Compound & System & Method & Shortest Cu-Ni distance [Å] & Shortest Cu-Al distance [Å] & Shortest Cu-Cu distance [Å] & Expansion normal to the boundary, relative to the clean one [Å] \\
\hline
Ni-site Cu in the Σ5 (310)/[001] symmetric tilt GB of NiAl with the CsCl structure & 3.86 at/nm² of solute & r2SCAN & 2.37 & 2.51 & 2.86 & 0.04 \\